Calculated properties

Compound & System & Theory & Remark & Result \\
\hline
amorphous SiO2 surface with 4.1 fluorine atoms per square nanometer & etch step (*O)3SiF + HF(g) + HF(g) → (*O)2SiF2 + *OH + HF(g) (HF breaking the Si-O back bond, with a second HF as the proton's relay), attack on the 1.64 Å bond of the Si with pre-reaction bonds to F (1.56 Å) and O (1.61, 1.62, 1.64 Å), in a cell of 1.45 nm² & transition-state theory on HSE06-D3(BJ)//r2SCAN+rVV10 & r2SCAN+rVV10 missed its lab check on barriers; one patch of a glass that a learned potential made; one site of one small amorphous model; the surface is metastable, as it has a lower form & log10 of the rate constant in s⁻¹ for reaction from the adsorbed state at 25 °C -3.0; log10 of the rate constant in s⁻¹ for reaction from the adsorbed state at 250 °C 3.4; log10 of the rate constant in s⁻¹ for reaction from the adsorbed state at 600 °C 6.7 \\
dimerized Si0.5Ge0.5(100)-(2×1) with all dimer atoms singly capped by hydrogen & etch step (*Ge)SiH3 + *Ge-H → *Ge + *Ge + SiH4(g) (SiH4 leaving, with a neighbour's H; once the site has reacted with 2 H2), Si center with bond distances of 1.48, 1.48 and 1.49 Å to H and 2.39 Å to Ge before reaction, 2.39 Å bond cleaved, 1.22 nm² simulation cell & transition-state theory on HSE06-D3(BJ)//r2SCAN+rVV10 with a ωB97M-V cluster correction & r2SCAN+rVV10 missed its lab check on barriers; one random arrangement of the alloy & log10 rate constant for passage through the transition state (s⁻¹, T = 25 °C) -12.8; log10 rate constant for passage through the transition state (s⁻¹, T = 250 °C) -1.3; log10 rate constant for passage through the transition state (s⁻¹, T = 600 °C) 4.9 \\
β-Si3N4(0001) with NH2 at 6.0 × 10¹⁴ cm⁻² and NH at 6.0 × 10¹⁴ cm⁻² & reaction N-AlMeCl* + N2H4 → N-AlCl(NHNH2)* + CH4 (co-reactant's ligand exchange; following N-H* + AlMe2Cl → N-AlMeCl* + CH4; the grafted Al is bonded to one N and two NH2 of the surface), periodic cell with a 1.50 nm² cross section & transition-state theory on HSE06-D3(BJ)//r2SCAN+rVV10 & r2SCAN+rVV10 missed its lab check on barriers & log10 of the rate constant (s⁻¹) for reaction from the adsorbed state at 300 °C -0.3; log10 of the rate constant (s⁻¹) for reaction from the adsorbed state at 400 °C 1.4 \\
ScF3(100) surface at a six-coordinate site & ligand transfer F* + Si(CH3)4 → CH3* + SiF(CH3)3, which hands CH3 to a top Sc atom (originally bonded to 6 F), lateral cell area of 1.62 nm² & transition-state theory on r2SCAN+rVV10 & this method missed its lab check on barriers; the products lie above the transition state & log10 of the rate constant (s⁻¹) from the adsorbed state at 150 °C -9.6; log10 of the rate constant (s⁻¹) from the adsorbed state at 250 °C -5.4; log10 of the rate constant (s⁻¹) from the adsorbed state at 350 °C -2.6 \\
hydroxylated wurtzite ZnO(10-10), with 3.0 terminal OH, 3.0 bridging OH and 3.0 H2O per nm² & etch step *Zn + *OH + HF(g) → *Zn-F + H2O(g) (HF turning OH into H2O), periodic slab with a lateral area of 1.34 nm² & transition-state theory on HSE06-D3(BJ)//r2SCAN+rVV10 & not checked against measurements; the products lie above the transition state & log10 of the rate constant in s⁻¹ for reaction from the adsorbed state at 25 °C 9.0; log10 of the rate constant in s⁻¹ for reaction from the adsorbed state at 250 °C 10.5; log10 of the rate constant in s⁻¹ for reaction from the adsorbed state at 600 °C 11.3 \\
non-crystalline Si2N2O with functional groups at areal densities of 1.7 nm⁻² (NH2), 3.4 nm⁻² (OH) and 3.4 nm⁻² (NH) & etch step (*N)(*O)2SiF + HF(g) + H2O(g) → (*N)(*O)SiF2 + *OH + H2O(g) (HF breaking the Si-O back bond, with H2O as the proton's relay), bond cleavage at the Si initially bound to F (1.59 Å), O (1.62 Å), O (1.62 Å) and N (1.70 Å), the broken bond being 1.62 Å long, 1.18 nm² cell & transition-state theory on RPBE//r2SCAN+rVV10 & r2SCAN+rVV10 missed its lab check on barriers; a higher saddle may lie on the way; a lower path may exist; its edge-sharing tetrahedra may be unusually reactive; one patch of a glass that a learned potential made; one site of one small amorphous model; the surface is metastable, as it has a lower form & log10 of the rate constant in s⁻¹ for reaction from the adsorbed state at 25 °C -24.7; log10 of the rate constant in s⁻¹ for reaction from the adsorbed state at 250 °C -9.1; log10 of the rate constant in s⁻¹ for reaction from the adsorbed state at 600 °C -0.9 \\
bare InP(110) & etch step (*P)2(*PBr)InBr → the surface without it + InBr(g) (InBr leaving; once the site has reacted with 1 Br2), 1.47 nm² cell & transition-state theory on rev-vdW-DF2//r2SCAN+rVV10 & not checked against measurements; a lower path may exist; a spin crossing wasn't calculated; the products lie above the transition state; this method's largest rise lies between other states & log10 of the rate coefficient for barrier crossing in s⁻¹ at 25 °C -19.6; log10 of the rate coefficient for barrier crossing in s⁻¹ at 250 °C -5.1; log10 of the rate coefficient for barrier crossing in s⁻¹ at 600 °C 2.6 \\
otherwise bare Ge(001)-(2×1) & reaction H* + H* → H2(g) (recombinative desorption) at facing atoms of two dimer rows (Ge-H and Ge-H), 2.56 nm² slab cell & transition-state theory on r2SCAN+rVV10 & this method missed its lab check on barriers & log10 of the rate coefficient for crossing the barrier, in s⁻¹, at 300 °C -1.9; log10 of the rate coefficient for crossing the barrier, in s⁻¹, at 400 °C 0.4; log10 of the rate coefficient for crossing the barrier, in s⁻¹, at 500 °C 2.2 \\
hydroxylated α-Al2O3(0001) with 15.3 bridging OH per nm² & reaction O-H* + O-In(OH)2* → (O)2In(OH)* + H2O (condensation; following O-H* + InMe3 → O-InMe2* + CH4 and then O-InMe2* + H2O → O-InMe(OH)* + CH4 and then O-InMe(OH)* + H2O → O-In(OH)2* + CH4; the grafted In is bonded to one O and two OH of the surface), periodic cell with a 1.37 nm² cross section & transition-state theory on r2SCAN+rVV10 & not checked against measurements; the products lie above the transition state & log_10 of the elementary rate constant k in s⁻¹ for passage over the barrier at T = 100 °C 3.9; log_10 of the elementary rate constant k in s⁻¹ for passage over the barrier at T = 200 °C 5.7; log_10 of the elementary rate constant k in s⁻¹ for passage over the barrier at T = 300 °C 7.0; log_10 of the elementary rate constant k in s⁻¹ for passage over the barrier at T = 400 °C 7.8 \\
hydroxylated rutile SnO2(110) with 4.7 terminal and 4.7 bridging OH groups per nm² & reaction O-H* + O-SnMe3* → (O)2SnMe2* + CH4 (later ligand exchange; following O-H* + SnMe4 → O-SnMe3* + CH4; the grafted Sn is bonded to one O of the surface), 1.29 nm² slab cell & transition-state theory on RPBE//r2SCAN+rVV10 & r2SCAN+rVV10 missed its lab check on barriers; sensitive to the slab's thickness & log10 of the rate coefficient for crossing the barrier, in s⁻¹, at 100 °C -1.2; log10 of the rate coefficient for crossing the barrier, in s⁻¹, at 200 °C 1.7; log10 of the rate coefficient for crossing the barrier, in s⁻¹, at 300 °C 3.5; log10 of the rate coefficient for crossing the barrier, in s⁻¹, at 400 °C 4.8 \\
bare HfO2(-111) (monoclinic) & reaction AlMe2(OiPr) → AlMe(OiPr)* + Me* (dissociative adsorption), periodic cell with a 1.31 nm² cross section & transition-state theory on HSE06-D3(BJ)//r2SCAN+rVV10 & r2SCAN+rVV10 missed its lab check on barriers; a lower path may exist & log10 of the rate constant (s⁻¹) for reaction from the adsorbed state at 100 °C 5.0; log10 of the rate constant (s⁻¹) for reaction from the adsorbed state at 200 °C 6.6; log10 of the rate constant (s⁻¹) for reaction from the adsorbed state at 300 °C 7.7; log10 of the rate constant (s⁻¹) for reaction from the adsorbed state at 400 °C 8.4 \\
clean Al0.25Ga0.75N(0001) with N adatoms & reaction 2 N (adatoms) → N2(g) (desorption of a group V dimer) at two adatoms in neighbouring hollows (bare N and bare N), not counting the cost of moving one adatom there from the 2×2 pattern, 1.04 nm² cell & transition-state theory on r2SCAN+rVV10 & not checked against measurements; a higher saddle may lie on the way; a spin crossing wasn't calculated; its electronic state is in doubt; one random arrangement of the alloy & log10 of the rate coefficient for crossing the barrier, in s⁻¹, at 700 °C 0.7; log10 of the rate coefficient for crossing the barrier, in s⁻¹, at 900 °C 2.9; log10 of the rate coefficient for crossing the barrier, in s⁻¹, at 1100 °C 4.5 \\
bare W(110) & reaction AlMe* → Al* + Me* (further dissociation; following AlMe3 → AlMe2* + Me* and then AlMe2* → AlMe* + Me*; the grafted Al is bonded to four W of the surface), 1.13 nm² cell & transition-state theory on RPBE//r2SCAN+rVV10 & not checked against measurements & log10 of the rate coefficient for crossing the barrier, in s⁻¹, at 100 °C -2.6; log10 of the rate coefficient for crossing the barrier, in s⁻¹, at 200 °C 0.3; log10 of the rate coefficient for crossing the barrier, in s⁻¹, at 300 °C 2.2; log10 of the rate coefficient for crossing the barrier, in s⁻¹, at 400 °C 3.5 \\
AlN(10-10), with one NH2 on each top Al and one H on each top N & reaction N-H* + N-Al(NH2)2* → (N)2Al(NH2)* + NH3 (condensation; following N-H* + AlMe3 → N-AlMe2* + CH4 and then N-AlMe2* + NH3 → N-AlMe(NH2)* + CH4 and then N-AlMe(NH2)* + NH3 → N-Al(NH2)2* + CH4; the grafted Al is bonded to one N and one NH2 of the surface), 0.93 nm² cell & transition-state theory on RPBE//r2SCAN+rVV10 & not checked against measurements; may be largely strain; the products lie above the transition state & log_10 of the elementary rate constant k in s⁻¹ for passage over the barrier at T = 100 °C 7.6; log_10 of the elementary rate constant k in s⁻¹ for passage over the barrier at T = 200 °C 8.7; log_10 of the elementary rate constant k in s⁻¹ for passage over the barrier at T = 300 °C 9.5; log_10 of the elementary rate constant k in s⁻¹ for passage over the barrier at T = 400 °C 10.0 \\
clean GaN (10-10) & reaction Al(CH3)3(g) → Al(CH3)2* + CH3* (dissociative adsorption; Al(CH3)2 goes to the N atom and CH3 to the Ga atom) at two top atoms that face each other across a trough (bare Ga and bare N), 1.32 nm² slab cell & transition-state theory on rev-vdW-DF2//r2SCAN+rVV10 & r2SCAN+rVV10 missed its lab check on barriers & log10 of the rate constant in s⁻¹ from the adsorbed state at 700 °C 11.6; log10 of the rate constant in s⁻¹ from the adsorbed state at 900 °C 11.7; log10 of the rate constant in s⁻¹ from the adsorbed state at 1100 °C 11.7 \\
fluorinated m-ZrO2(-111) with 18.0 F/nm² & ligand transfer F* + AlCl2(CH3) → Cl* + AlFCl(CH3), which hands Cl to a top Zr atom (originally bonded to 5 F and 3 O), lateral cell area of 1.33 nm² & transition-state theory on r2SCAN+rVV10 & this method missed its lab check on barriers; a higher saddle may lie on the way; the barrier may be largely the molecule's release from another site; the products lie above the transition state; the starting site has a lower form; the surface is metastable, as it has a lower form & log10 of the rate constant (s⁻¹) from the adsorbed state at 150 °C 6.4; log10 of the rate constant (s⁻¹) from the adsorbed state at 250 °C 7.5; log10 of the rate constant (s⁻¹) from the adsorbed state at 350 °C 8.3 \\